First-principles data

Q: What does transition-state theory on optB88-vdW//r²SCAN+rVV10 (no better than guessing on published processes) give for the initial uptake of Mo(CO)6 with no inhibitor on Si(100)-(2×1), with one OH and one H on each dimer, and every OH on the same side of the row versus amorphous SiO2 with 4.1 OH per nm² (precursor at 10 Pa) (remark: r2SCAN+rVV10 missed its lab check on sticking probabilities; first steps on ideal surfaces, not a film's selectivity; one patch of a glass that a learned potential made; the slab has a lower form; this approach missed its lab check on selectivity)?
A: The log10 of the uptake rate on hydroxylated Si over that on SiO2 (150 °C) is -6.2, the log10 of the uptake rate on hydroxylated Si over that on SiO2 (250 °C) is -5.0 and the log10 of the uptake rate on hydroxylated Si over that on SiO2 (350 °C) is -4.2.